DFT results

H2S adsorbed on Si(100)-(2×1), with one OH and one H on each dimer, and every OH on the same side of the row, coverage 0.85 per nm², intact / r²SCAN+rVV10 / shortest hydrogen bond (S-H···O, from the adsorbate's H to the acceptor): 1.96 Å / largest change in S-H bond length on adsorption: 0.015 Å
Ir (Fm-3m), under uniaxial tension along [100], all other stress components relaxed / r²SCAN / distance between the Ir-Ir neighbours that the load stretches most (at 0% tensile strain): 2.718 Å / distance between the Ir-Ir neighbours that the load stretches most (at 1% tensile strain): 2.728 Å / distance between the Ir-Ir neighbours that the load stretches most (at 2.5% tensile strain): 2.743 Å / distance between the Ir-Ir neighbours that the load stretches most (at 5% tensile strain): 2.770 Å / distance between the Ir-Ir neighbours that the load stretches most (at 7.5% tensile strain): 2.799 Å / distance between the Ir-Ir neighbours that the load stretches most (at 10% tensile strain): 2.828 Å
solid CuCl2 (C2/m), etch reaction CuCl2(s) + pyridine(g) → CuCl2(py)(g) (py = pyridine) / r²SCAN+rVV10 / overall reaction energy per atom removed: 0.50 eV
gaseous Ga(NCO)2, name: bis(isocyanato)gallium / ωB97X-D3(BJ) / Hirshfeld charge on the Ga atom: 0.57 e / Hirshfeld charge on each isocyanato ligand: -0.29 e / Hirshfeld spin population on the Ga atom: 0.73 / Hirshfeld spin population on each isocyanato ligand: 0.13
amorphous InGaZnO4 of low density (5.53 g/cm³), In atom (bonded to 6 O; to 5 O without the defect; 2.50 Å from the defect) at interstitial H (charge -1; as a hydroxyl; nearest metals In at 2.5 Å, Ga at 2.5 Å, Ga at 2.6 Å, Zn at 2.6 Å and In at 3.1 Å) / LAK on r²SCAN geometries (remark: such values missed their lab check, which had only other elements; a learned potential made the glass; metals trap two of the electrons, and in HSE06 such forms are almost never as stable as charge +1; includes a lasting rearrangement of the glass) / quadrupole coupling C_Q of ¹¹⁵In: 176 MHz
tetragonal (P42/nmc) Hf0.5Zr0.5O2 with Y on 12.5% of the cation sites and compensating vacancies on 3.12% of the O sites, clamped to the polar phase's (001) plane at 0% biaxial strain, in its own lowest orientation, one quasi-random Hf14Zr14Y4O62 cell / PBEsol (remark: the same calculation in r2SCAN+rVV10 missed its lab check; the tetragonal cell is distorted, and is tetragonal only on average) / mean static permittivity (at fixed strain): 30.5 / static permittivity normal to the film (at fixed strain, with its fourfold axis in the film's plane): 33.2 / lowest principal static permittivity (at fixed strain): 25.2 / middle principal static permittivity (at fixed strain): 32.2 / highest principal static permittivity (at fixed strain): 34.3
bare platinum(111), reaction HfCl4 → HfCl3* + Cl*, cell footprint 1.07 nm², gas pressure set to 10 Pa / transition-state theory on rev-vdW-DF2//r²SCAN+rVV10 (remark: this method missed its lab check on sticking probabilities; its electronic state is in doubt) / Arrhenius activation energy of the reaction from the adsorbed state (250 °C): 0.29 eV / log10 of the rate constant of the reaction from the adsorbed state in s⁻¹ (250 °C): 10.2 / log10 of the reverse rate constant in s⁻¹ (250 °C): 9.7 / log10 of the forward rate per site in s⁻¹, ignoring the reverse reaction (250 °C): 4.1
β-Ga2O3 (C2/m) with Ta on 4.17% of the Ga sites (1.6×10²¹ cm⁻³), periodic array of neutral dopants, site beside 6 O, at the undoped r2SCAN lattice, no spin-orbit coupling / HSE06 on r²SCAN geometries (remark: not checked against measurements) / calculated mean energy of the majority-spin Ta d level in the gap (above the valence band edge): 3.65 eV / calculated bottom of the majority-spin Ta d level in the gap (above the valence band edge): 3.61 eV / calculated top of the majority-spin Ta d level in the gap (above the valence band edge): 3.70 eV / filling of the majority-spin Ta d level in the gap: 100 % / share on Ta of the majority-spin Ta d level in the gap: 78 %
amorphous InGaZnO_x (In/Ga/Zn molar ratio 2/1/1), O atom (bonded to 4 In at 2.10 to 2.26 Å), pristine structure from quench run 5 / LAK on r²SCAN geometries (remark: such values missed their lab check; a learned potential made the glass; the sign means little, as η is near 1) / quadrupole coupling C_Q of ¹⁷O: -1.70 MHz
gas-phase reaction AlH3 + H2O → AlH2(OH) + H2 / transition-state theory on PBE0-D3(BJ) (remark: not checked against measurements; the reactants first form a complex; the barrier from the reactants' complex may be much higher) / log10 of the rate per molecule in s⁻¹ under 100 Pa of the co-reactant (200 °C): 6.8 / log10 of the rate per molecule in s⁻¹ under 100 Pa of the co-reactant (300 °C): 6.2 / log10 of the rate per molecule in s⁻¹ under 100 Pa of the co-reactant (400 °C): 5.8
amorphous organosilica (SiCOH) with a quarter of its siloxane linkages replaced by Si-CH2-Si (represented by Si32C16O48H32), one CO2 molecule, single-cell bottleneck, ring: 7 Si + 7 O, centre to nearest atom of unperturbed glass: 2.45 Å, shortest contact: O–H 2.58 Å / r²SCAN+rVV10 (remark: not checked against measurements; the glass is a bond-switching model) / barrier to permeation (highest point of the easiest path through the glass, relative to the free gas): 0.07 eV / barrier to diffusion (highest point of the easiest path through the glass, relative to the lowest site): 0.48 eV / zero-point correction to the barrier to permeation: 0.04 eV
one tin adatom on unsupported graphene with a 555–777 reconstructed divacancy / r²SCAN+rVV10 (remark: this method missed its lab check) / binding energy (at its deepest site, against the free atom, positive if bound): 2.40 eV / energy relative to the free atom (at the transition state for passing through): 4.95 eV / energy relative to bulk Sn (at its deepest site): 0.99 eV / energy relative to bulk Sn (at the transition state for passing through): 8.34 eV / energy relative to an adatom on the pristine sheet (at its deepest site): -1.94 eV / energy relative to an adatom on the pristine sheet (at the transition state for passing through): 5.41 eV